Calculations on the (110) surface of ScNi$_5$Al$_4$ intermetallic (P4/mmm) (4.1 Å film) with SG4 (remark: doubtful) yield an average DOS within approximately ±0.2 eV of the Fermi level of 0.574 states/eV per atom.
With LDA, we obtain for the (111) surface of Ir$_3$Rh intermetallic (Pm$\bar{3}$m) (17.6 Å film) (remark: doubtful) an average DOS within approximately ±0.2 eV of the Fermi level of 1.091 states/eV per atom.
With PBEsol, we obtain for the (010) surface of TiAl$_5$ intermetallic (Cmmm) (12.5 Å film) an average DOS within approximately ±0.2 eV of the Fermi level of 0.477 states/eV per atom.
With BLYP, we obtain for the (010) surface of LaIrAuAl$_5$ intermetallic (Imm2) (11.0 Å film) an average DOS within approximately ±0.2 eV of the Fermi level of 0.423 states/eV per atom.
With PBEsol, we obtain for a (10$\bar{1}$1) thin film of La$_3$Y$_2$ intermetallic (about 9 Å thick ({733} on the underlying cubic axes), with Lu for the outermost Y) an average DOS within approximately ±0.2 eV of the Fermi level of 1.679 states/eV per atom.
Calculations on the (10$\bar{1}$0) surface of Ta$_2$IrAl$_3$ intermetallic (P6$_3$/mmc) (13.3 Å film) with PBEsol yield an average DOS within approximately ±0.2 eV of the Fermi level of 0.490 states/eV per atom.
With HSE06, we obtain for the (100) surface of CaCuAl intermetallic (I4/mmm) (6.5 Å film) (remark: doubtful) an average DOS within approximately ±0.2 eV of the Fermi level of 0.259 states/eV per atom.
Calculations on the (110) surface of MgY$_2$ intermetallic (P4/mmm) (5.2 Å film) with WC yield an average DOS within approximately ±0.2 eV of the Fermi level of 1.497 states/eV per atom.
With HSE06, we obtain for the (100) surface of LaPd$_4$Sn$_2$ intermetallic (P4$_2$/mnm) (4.0 Å film) an average DOS within approximately ±0.2 eV of the Fermi level of 0.591 states/eV per atom.
With r2SCAN+D3(BJ), we obtain for a freestanding sheet of zirconium(I) chloride (P$\bar{3}$m1) (1 layer) an average DOS within approximately ±0.2 eV of the Fermi level of 0.540 states/eV per atom.
With BEEF-vdW, we obtain for the (10-10) surface of Sr6RhGa2 (P-62m) (22.9 Å film) an average DOS within approximately ±0.2 eV of the Fermi level of 0.750 states/eV per atom.
With HSE06, we obtain for TiV$_2$ intermetallic (I4/mmm) an average DOS within approximately ±0.2 eV of the Fermi level of 0.993 states/eV per atom and a mean Fermi speed of 3.663 10⁵ m/s.
Calculations on the (010) surface of NbCo$_6$Al$_5$ intermetallic (Cmmm) (12.2 Å film) with HSE06 yield an average DOS within approximately ±0.2 eV of the Fermi level of 0.306 states/eV per atom, a spin polarisation in the vicinity of the Fermi level of 6.55 % and a largest on-site spin moment of 1.435 μ_B.
Calculations on the (100) surface of Ti4Co (I4/m) (10.5 Å film) with LDA yield an average DOS within approximately ±0.2 eV of the Fermi level of 1.288 states/eV per atom.
Calculations on the (101) surface of Sc2NbSi2 (P4/mbm) (13.0 Å film) with HSE06 yield an average DOS within approximately ±0.2 eV of the Fermi level of 0.521 states/eV per atom.
With HSE06, we obtain for the (10-10) surface of ScMoO2 (R-3m) (4.4 Å film) (remark: doubtful) an average DOS within approximately ±0.2 eV of the Fermi level of 0.210 states/eV per atom.
Calculations on Y$_2$RhAl$_4$Ge$_2$ (yttrium rhodium aluminum germanide) (I4/mmm) with PBEsol yield an average DOS within approximately ±0.2 eV of the Fermi level of 0.284 states/eV per atom, a polycrystalline shear modulus in the Voigt-Reuss-Hill approximation of 60.42 GPa, an isotropic Young's modulus in the Voigt–Reuss–Hill (VRH) scheme of 150.3 GPa, a single-crystal elastic constant C11 of 184.2 GPa, a single-crystal elastic constant C12 of 49.17 GPa and a single-crystal elastic constant C13 of 52.65 GPa.
With MS0, we obtain for the (100) surface of Co$_2$Cu$_5$ intermetallic (Immm) (4.9 Å film) (remark: doubtful) an average DOS within approximately ±0.2 eV of the Fermi level of 0.364 states/eV per atom and a spin polarisation in the vicinity of the Fermi level of 1.69 %.
With OFR2, we obtain for the (010) surface of Rh$_2$CuAl$_8$ intermetallic (C2/m) (20.4 Å film) an average DOS within approximately ±0.2 eV of the Fermi level of 0.343 states/eV per atom.
Calculations on the (010) surface of iridium monosilicide (P2$_1$/c) (20.5 Å film) with PBEsol yield an average DOS within approximately ±0.2 eV of the Fermi level of 0.204 states/eV per atom.
Calculations on the (11$\bar{2}$0) surface of Nb$_4$AgSnC$_2$ (niobium silver tin carbide) (P$\bar{6}$m2) (4.8 Å film) with r2SCAN+D3(BJ) yield an average DOS within approximately ±0.2 eV of the Fermi level of 0.644 states/eV per atom.
Calculations on the (110) surface of MgTaRu2 (Fm-3m) (8.8 Å film) with WC yield an average DOS within approximately ±0.2 eV of the Fermi level of 0.838 states/eV per atom.
Calculations on a freestanding sheet of VTeSe$_4$ (C2/m) (4 layers) with LDA yield an average DOS within approximately ±0.2 eV of the Fermi level of 0.512 states/eV per atom, a spin polarisation in the vicinity of the Fermi level of 85.14 % and a largest on-site spin moment of 1.194 μ_B.
Calculations on the (010) surface of NbW intermetallic (Cmmm) (11.3 Å film) with LDA+SOC yield an average DOS within approximately ±0.2 eV of the Fermi level of 0.813 states/eV per atom.